## N on O's site near the interface of amorphous HfO2 on amorphous In2O3, 5.5 Å into the amorphous In2O3 from interface 1
TASK results
remark: one site in one model; one charge is only metastable; the glass itself may hold the carrier; includes a wider rearrangement of the stack; a lower state of another sort isn't counted; an unsure charge correction; the same calculation in HSE06 missed its lab check
transition level above valence band of amorphous In2O3 (+6/+5): -0.04 eV